compound & system & functional & remark & Hf 4f7/2 core-level binding energy (CLBE, from the surface's pre-adsorption vacuum level, aligned to one measured peak) [eV] \\
\hline
monoclinic HfO2(001) after amination, with bridge-bonded NH2 at 3.8 nm⁻² and bridge-bonded OH at 3.8 nm⁻² & surface Hf atom (bonded to 5 O and N, and to Cl of the adsorbate; 1.3 Å below the adsorbate-free surface's top heavy atom; one of 2 alike) beside intact adsorbed HfCl4, coverage 0.95 × 10¹⁴ cm⁻² & PBEsol ΔSCF on r²SCAN+rVV10 geometries & its lab check passed, but had no case like this; the surface is metastable, as it has a lower form; its calibration, in a metal, may not carry over; less sure for a transition metal in a compound & 20.19 \\